Formula  Case  Method  Remark  Result
In at the coincidence boundary between Cu (111) and 3C-SiC (-1-1-1) terminated by C  Γ = 1/0.72 atoms/nm², 13:9 interface supercell, twisted by 13.9°, SiC lattice strained -1.4% and -1.4%  PBEsol  not checked against measurements; an idealized interface, with no sites tried inside the SiC  minimum segregation energy over all sites, relative to a substitutional site in bulk Cu (negative if bound) -0.07 eV
silicon at a Σ = 27 (115)[1-10] symmetrical tilt boundary in an fcc copper bicrystal  Cu substitutional site, 1.4 Å off the boundary plane, 1 solute/1.00 nm²  r2SCAN  this method missed its lab check  energy change on moving the solute from a substitutional site in bulk Cu to the segregation site -0.09 eV